First-principles data

AuZn5 (space group P-62m) by BEEF-vdW → E_form -0.08 eV/atom
TaAuAl (space group P4/nmm) by BLYP (remark: doubtful: it includes the strain energy of another functional's geometry) → E_form -0.26 eV/atom
CaLaLuZn (space group I4/mmm) by BEEF-vdW → E_form -0.10 eV/atom
MoPd (space group Pmma) by rVV10 → E_form 0.01 eV/atom